DFT results

hybrid DFT (HSE06) predicts that C on N's site next to O on N's site in BN (F-43m) (charge +1, spin 1/2, about C1 symmetry, nucleus: B with 3 N at 1.53 to 1.54 Å and 1 C at 1.72 Å, 1.72 Å from the atom with the most spin) (remark: in a test radical the isotropic part was over 25% off the all-electron value) has an isotropic ¹¹B hyperfine coupling a of 21.2 MHz and an axial ¹¹B hyperfine coupling b (A∥ = a + 2b) of 15.9 MHz.